monoclinic hafnium oxide (P21/c), Ca_Hf-H_i complex, charge -1, atom: O with 1 H at 0.99 Å, 2 Hf at 2.09 to 2.22 Å and 1 Ca at 2.30 Å, 1.0 Å from the defect by r2SCAN ΔSCF (remark: such values missed their lab check) → O 1s core-level shift relative to the same site in the perfect crystal 1.38 eV, O 1s BE shift referenced to the mean over O sites in the pristine host 1.13 eV, O 1s initial-state CLS vs. the equivalent site in defect-free bulk 0.67 eV, final-state contribution to the O 1s core-level shift relative to the same site in the perfect crystal 0.71 eV
amorphous indium-zinc oxide (1:2 In:Zn), O atom (neighbours In at 2.05 Å (which has 4 O), In at 2.15 Å (5 O), In at 2.27 Å (5 O); 2.35 Å from the defect) at an O vacancy (charge +2; the missing O was bonded to 2 In and 2 Zn; nearest metals Zn at 2.2 Å, In at 2.5 Å, Zn at 2.6 Å, In at 2.6 Å and Zn at 3.3 Å) by LAK ΔSCF on r2SCAN geometries (remark: not checked against measurements; a learned potential made the glass; without the cell's charged background, about 0.2 eV higher per unit of positive charge) → O 1s binding energy relative to the average for oxygen in the defect-free film 0.04 eV